Simulation summary

Task: estimate the r2SCAN+rVV10 result for a surface O atom (bonded to H and Al, and to Mo of the adsorbate; 0.5 Å below the adsorbate-free surface's top heavy atom) beside intact adsorbed MoCl5 on am-Al2O3 with a surface OH concentration of 7.2 per nm² (coverage 0.90 per nm²) (remark: one small patch, and a learned potential made the glass; the surface is metastable, as it has a lower form).
Answer: bond length O-H 0.97 Å, bond length O-Al 1.91 Å and bond length O-Mo (to the adsorbate) 2.09 Å